Crystal, System, Functional, Remark, Result
amorphous HfO2 with 6.7 OH per nm², "O atom (bonded to Mo; accepting an H bond from O) of intact adsorbed MoO2Cl2, coverage 0.84 per nm²", PBEsol ΔSCF on r²SCAN+rVV10 geometries, "its lab check passed, but had no case like this; one small patch, and a learned potential made the glass; less sure, as electrons probably drifted into a level that the hole pulls down", "core-level O 1s binding energy (from the vacuum level of the adsorbate-free surface, calibrated to one measured line) 535.65 eV; core-level O 1s binding-energy shift (relative to the substrate's own line) 1.14 eV"
hydroxyl-covered (0001) face of alpha-Al2O3 bearing 15.3 bridged OH groups per square nanometre, "surface O atom (bonded to 2 Al, and to Ru of the adsorbate; accepting an H bond from O; 0.1 Å below the adsorbate-free surface's top heavy atom) beside the adsorbed product of the step O-H* + RuCp2 → O-Ru(C5H5)* + CpH, coverage 0.73 per nm²", HSE06 ΔSCF on r²SCAN+rVV10 geometries, "its lab check passed, but had no case like this; the product may have lower forms", "core-level O 1s binding energy (from the vacuum level of the adsorbate-free surface, calibrated to one measured line) 532.83 eV; core-level O 1s binding-energy shift (relative to the substrate's own line) -1.32 eV"
(101) surface of α-cristobalite SiO2 with a single-silanol density of 4.9 nm⁻², "O atom (in Cl3H2HfO3Zr; bonded to Hf and Zr) of the adsorbed product of the step Zr-O-H* + HfCl4 → Zr-O-HfCl3* + HCl (earlier: ZrCl4 binds at O-H and loses Cl as HCl, then H2O replaces the grafted group's Cl with OH, releasing HCl (three times)), coverage 0.61 per nm²", r²SCAN ΔSCF on r²SCAN+rVV10 geometries, "its lab check passed, but had no case like this; the product may have lower forms", "core-level O 1s binding energy (from the vacuum level of the adsorbate-free surface, calibrated to one measured line) 536.42 eV; core-level O 1s binding-energy shift (relative to the substrate's own line) -1.55 eV; initial-state part of the O 1s shift (relative to the substrate's own line) -0.36 eV; final-state (screening) part of the O 1s shift (relative to the substrate's own line) -1.19 eV"
bare Mo(110), "O atom (bonded to C, and to 3 Mo of the surface) of intact adsorbed EtCOOH, coverage 0.89 per nm²", RPBE ΔSCF on r²SCAN+rVV10 geometries, "its lab check passed, but had no case like this", "core-level O 1s binding energy (from the Fermi level, calibrated to one measured line) 531.78 eV"